Calculated properties

compound, symmetry, functional, remark, ΔH_mix relative to AgBiF4 (P4/mmm) and AgSbF4 (P4/mmm) [meV atom⁻¹]
Ag2BiSbF8, "I4/mmm, #139", SCAN, doubtful: it includes the strain energy of another functional's geometry, 0.387